Task: estimate the r²SCAN + Boltzmann transport with a constant mean free path result for La3Cd2As6 (C2/m) (r2SCAN structure, axes b < c < a) (remark: this method missed its lab check; the mean Hall coefficient's sign depends on the scattering that is assumed; so anisotropic that a polycrystal's value can lie far from the mean; numerically unsure, as it hardly conducts in one direction).
Answer: directionally averaged low-field Hall coefficient R0 at T = 295 K -21.9 ×10⁻¹⁰ m³/C